Formula  Space group  System  Functional  Remark  Result
hexagonal boron nitride  -  point defect Mg_B, at the measured lattice, charge +1, spin 1, about C3v symmetry, nucleus: B with 3 N at 1.44 Å, 3.75 Å from the atom with the most spin, mean of 6 alike  DD-PBE0 on HSE06 geometries  -  isotropic ¹¹B hyperfine coupling constant 1.43 MHz; b(¹¹B) (A∥ = a + 2b) 0.48 MHz; ¹¹B quadrupolar coupling constant CQ 3.75 MHz; ∫(ρ↑ − ρ↓) dV over the atom's Voronoi cell 0.003 electrons
TaN  P-62m  Ga on Ta's site, the lowest of the inequivalent sites, rich limits set by the pure elements or spontaneous vacancies, ignoring other compounds  PBEsol on r2SCAN geometries  not checked against measurements; may not be converged with the cell's size  solution energy of Ga under Ta-rich conditions, relative to bulk Ga 3.09 eV; solution energy of Ga under N-rich conditions, relative to bulk Ga 0.40 eV
zinc-blende ZnSe  -  v_Zn–v_Zn pair, charge -2, atom: Se with 1 Se at 2.44 Å and 2 Zn at 2.49 Å, 1.9 Å from the defect  r2SCAN ΔSCF  such values missed their lab check, which had only other elements  initial-state Se 3d binding-energy shift with respect to the pristine crystal 0.02 eV
bare (101) surface of anatase TiO2  -  Ti atom (in C9H21O3Ti; bonded to 3 O, and to 2 O of the surface) of the adsorbed product of the step Ti(OiPr)4 → Ti(OiPr)3* + OiPr*, areal coverage of 0.86 per square nanometer  PBEsol ΔSCF on r2SCAN+rVV10 geometries  its lab check passed, but had no case like this; the product may have lower forms; less sure for a transition metal in a compound  Ti 2p3/2 core-level shift with respect to the substrate line -0.06 eV